First-principles data

We ran r²SCAN on a neutral Se vacancy in Mg2WMo5Se8 in P1 and found that its total magnetic moment change ΔM upon vacancy formation is 0.00 μB.

We ran r²SCANh on Ag16Hg7PdGe8S32 in No. 1 and found that its volume is 23 Å³/atom.

When Sc5Zr5N4 in No. 164 is calculated with r²SCAN, the mass per unit volume is 5.25 g/cm^3, the E_hull (compound itself excluded from the hull) is 33 meV atom⁻¹, the cohesive energy E_c is 6.07 eV per atom and the density of states at the Fermi level is 0.47 per eV per atom.

When Nd2Ni2In in P4/mbm is calculated with r²SCAN, the rigidity modulus is 33 GPa and the modulus of elasticity in tension is 86 GPa.

We ran r²SCANh on CuIn15WSi7O40 in No. 6 and found that its formation energy per atom is -2.2 eV per atom.

When a (001) slab of ZrAu in No. 123 is calculated with r²SCAN, the electron work function is 4.4 eV.

We ran r²SCAN, against HSE06's band edges on the point defect K_Ba in double perovskite Ba2InSbO6 and found that its acceptor transition level of the dopant relative to the valence-band maximum is 0.54 eV and its min(E_T − E_V, E_C − E_T) for the deepest defect level is 0.54 eV.

We ran r²SCAN on KSc8Ta4C8Cl8 in No. 166 and found that its volume is 17 Å³/atom.

When PbMgTeO6 in P42nm is calculated with r²SCAN, the rigidity modulus is 78 GPa and the modulus of elasticity in tension is 200 GPa.

We ran r²SCAN on a (10-14) slab of chromium dinitride in No. 194 (spin-paired calculation) and found that its surface energy is 2.8 J m-2.

When Ti4CuAu3 in No. 99 is calculated with r²SCAN, the bulk elastic modulus is 154 GPa.

When Zr10MnSb5 in I422 is calculated with r²SCAN, the theoretical band-gap energy is 0.0 eV.

We ran HSE on LiMgAlTeO6 in R3 and found that its theoretical band-gap energy is 5.3 eV.

We ran r²SCAN+U on CsRb2MoO5 in I4/mcm and found that its formation energy per atom is -1.9 eV per atom.

We ran r²SCAN on a (112) slab of TiMo2B4 in No. 71 and found that its electron work function is 4.6 eV.

When Ru11TcO47Br in No. 1 (gap: HSE06, wavelength: 589, thickness: 500) is calculated with r²SCAN with independent particles and HSE06's gap, where absorption reaches 1 per μm, the photon energy at α = 1 × 10⁴ cm⁻¹ is 2.98 eV.